Task: estimate the HSE06 result for MgZnCd3Te5 (P1) (remark: doubtful: it includes the strain energy of another functional's geometry).
Answer: energy of mixing from MgZn4Te5 and MgCd4Te5 in the I-4 structure 1.997 meV/atom